* ZB AlN containing 16.7% magnesium and 8.33% tantalum (cation basis), stress-free, Al$_{36}$Mg$_{8}$Ta$_{4}$N$_{48}$ SQS supercell, one configuration: LDA (remark: not checked against measurements) energy difference from the wurtzite phase, E − E$_{wurtzite}$ 115.1 meV per formula unit
* B1-phase AlN with Ca occupying 8.33% and Ti occupying 8.33% of cation sites, stress-free, Al$_{40}$Ca$_{4}$Ti$_{4}$N$_{48}$ SQS supercell, one configuration: r²SCAN (remark: the same calculation in r2SCAN+rVV10 missed its lab check) energy difference from the wurtzite phase, E − E$_{wurtzite}$ 298.1 meV per formula unit
* B1-phase AlN with Zn occupying 16.7% and Si occupying 16.7% of cation sites, stress-free, Al$_{32}$Zn$_{8}$Si$_{8}$N$_{48}$ SQS supercell, one configuration: r²SCAN (remark: the same calculation in r2SCAN+rVV10 missed its lab check) energy difference from the wurtzite phase, E − E$_{wurtzite}$ 529.2 meV per formula unit
* Be-doped GaN in the planar-constrained layered hexagonal phase (12.5% cation substitution, compensating vacancies at 4.17% of N sites), stress-free, Ga$_{42}$Be$_{6}$N$_{46}$ SQS supercell, one configuration: PBEsol (remark: not checked against measurements) energy difference from the wurtzite phase, E − E$_{wurtzite}$ 427.7 meV per formula unit
* ZB GaN containing 4.17% lithium and 8.33% zirconium (cation basis), stress-free, Ga$_{42}$Zr$_{4}$Li$_{2}$N$_{48}$ SQS supercell, one configuration: r²SCAN+rVV10 (remark: not checked against measurements) energy difference from the wurtzite phase, E − E$_{wurtzite}$ 50.1 meV per formula unit
* hexagonal AlN (layered, basal planes fixed flat) with site occupancies of 4.17% Hf (cation) and 4.17% C (anion), stress-free, Al$_{46}$Hf$_{2}$C$_{2}$N$_{46}$ SQS supercell, one configuration: LDA (remark: not checked against measurements) energy difference from the wurtzite phase, E − E$_{wurtzite}$ 162.0 meV per formula unit
* AlN with dual cation substitution by Ca (4.17%) and Ti (4.17%) in the layered-hexagonal (h-BN-type) phase, layers held planar, stress-free, Al$_{44}$Ca$_{2}$Ti$_{2}$N$_{48}$ SQS supercell, one configuration: LDA (remark: not checked against measurements) energy difference from the wurtzite phase, E − E$_{wurtzite}$ 153.0 meV per formula unit
* ZB GaN containing 16.7% calcium and 16.7% germanium (cation basis), stress-free, Ga$_{32}$Ca$_{8}$Ge$_{8}$N$_{48}$ SQS supercell, one configuration: LDA (remark: not checked against measurements) energy difference from the wurtzite phase, E − E$_{wurtzite}$ 27.0 meV per formula unit
* ZB AlN containing 25% magnesium and 8.33% molybdenum (cation basis), stress-free, Al$_{32}$Mg$_{12}$Mo$_{4}$N$_{48}$ SQS supercell, one configuration: PBEsol (remark: not checked against measurements) energy difference from the wurtzite phase, E − E$_{wurtzite}$ 6.0 meV per formula unit
* B1-phase Al$_{0.67}$Sc$_{0.33}$N with Mg occupying 8.33% and Hf occupying 8.33% of cation sites, stress-free, Al$_{24}$Sc$_{16}$Hf$_{4}$Mg$_{4}$N$_{48}$ SQS supercell, one configuration: HSE06 on r²SCAN+rVV10 geometries (remark: the same calculation in r2SCAN+rVV10 missed its lab check) energy difference from the wurtzite phase, E − E$_{wurtzite}$ 17.6 meV per formula unit
* ZB AlN containing 4.17% magnesium and 2.08% tantalum (cation basis), stress-free, Al$_{45}$Mg$_{2}$TaN$_{48}$ SQS supercell, one configuration: LDA (remark: not checked against measurements) energy difference from the wurtzite phase, E − E$_{wurtzite}$ 59.2 meV per formula unit
* cubic zinc-blende GaN with 41.7% of the cations substituted by Er, stress-free, Ga$_{28}$Er$_{20}$N$_{48}$ SQS supercell, one configuration: PBEsol (remark: not checked against measurements) energy difference from the wurtzite phase, E − E$_{wurtzite}$ 73.9 meV per formula unit